DFT results

Within r²SCAN, Au4SbSn3 [No. 139] is found to have a N(EF) with SOC of 0.46 per eV per atom.
CuF11Hf2 [No. 15] was studied in r2SCAN shifted to the HSE06 gap, where its photon energy at which the direct absorption coefficient reaches 1 μm⁻¹ equals 3.11 eV, its calculated absorption threshold measured from the band-gap energy equals 0.26 eV, its photon energy at which the direct absorption coefficient reaches 10 μm⁻¹ equals 3.88 eV, its linear absorption coefficient (direct transitions, 589 nm) equals 0.00 per μm and its limiting efficiency of a 0.5-micrometre-thick solar cell based on the direct absorption spectrum equals 3.8 %.